DFT results

Si at the Σ9 symmetric tilt GB in fcc Cu with boundary plane (114) and tilt axis [1-10], areal solute density 0.92 atoms/nm²; PBEsol (remark: the same calculation in r2SCAN missed its lab check; a lower structure may exist); segregation energy at the most stable site, relative to the most stable site in bulk Cu (negative = bound): -0.12 eV